First-principles data

Within HSE06@PBE, trigonal ordered ZnS0.5Se0.25Te0.25 in P3m1 (P3m1 atomic arrangement with 30% mixed pairs) is found to have a theoretical band gap of 1.16 eV.

orthorhombic W2Mo in Fmmm was studied in DFT-r2SCAN, where its lattice constant a equals 3.166 Å, its lattice constant b equals 4.475 Å, its lattice constant c equals 13.45 Å, its density equals 16.16 g/cm³, its mean distance to the nearest neighbour equals 2.741 Å and its shortest distance from W to its first shell of neighbours equals 2.741 Å.

orthorhombic NbW in Cmmm was studied in rSCAN (remark: doubtful: it includes the strain energy of another functional's geometry), where its energy of formation equals -0.04 eV/atom.

cubic ZnSe was studied in DFT (LDA), where its density equals 5.517 g/cm³, its mean distance to the nearest neighbour equals 2.416 Å, its lattice constant a equals 5.581 Å and its mean distance from the Se site to its 4 nearest neighbours equals 2.416 Å. When ZnSe (F-43m) is measured, the density is 5.26 g/cm³ (300 K) and a = 5.667 Å (zinc blende, 300 K).

Within HSE06@PBE, a two-dimensional structure of GaSbSe2Te (isotropic in-plane strain of +3%) is found to have a theoretical band gap of 0.52 eV.

monoclinic ordered In0.5Ga0.5AlO3 in Cm (uniaxial strain ∥ [100]: -2%) was studied in HSE06@PBE, where its theoretical band gap equals 4.39 eV.

orthorhombic MnSeO4 in Cmcm (↑↓↑↓ spin stacking of (001) planes) was studied in DFT-r2SCAN, where its theoretical smallest direct gap equals 1.993 eV.

KLiS2 in P63/mmc was studied in DFT-PBE, where its theoretical band gap equals 0.80 eV.

orthorhombic CuZnTlSb2 in Pmmm was studied in DFT (LDA) (remark: doubtful), where its density of states at the Fermi level equals 0.495 states/eV per atom.

orthorhombic CoCu3 in Cmmm was studied in PW91, where its net moment equals 0.31 μB/atom.

Within DFT-PBE, a two-dimensional structure of ordered Zr0.5Ti0.5PCl (isotropic in-plane strain of +0.5%) is found to have an energy relative to the unstrained cell of 0.539 meV/atom and a mean in-plane stress, positive in tension of 0.573 N/m.

hexagonal Ni2Si in P-62m (under an applied pressure of 5 GPa) was studied in PBE+rVV10L, where its density of states within about 0.2 eV of the Fermi level equals 0.385 states/eV per atom.

Within HSE06@PBE, rhombohedral ordered Zn0.5Hg0.5S0.5Se0.5 in R3m is found to have a theoretical smallest direct gap of 1.222 eV.

Within DFT-PBEsol, a two-dimensional structure of ordered In0.75Ga0.25Se (isotropic in-plane strain of +1%) is found to have a mean electron mass of 0.17 m_e.

Y3InN4 in Pm-3m (on the lattice of Sc3InN4) was studied in DFT-HSE06, where its theoretical smallest direct gap equals 1.534 eV.

monoclinic Ni3Ag2CuSn2 in Pm ((010)-plane biaxial strain: +1%) was studied in DFT-PBEsol, where its volume equals 14.6 Å³/atom.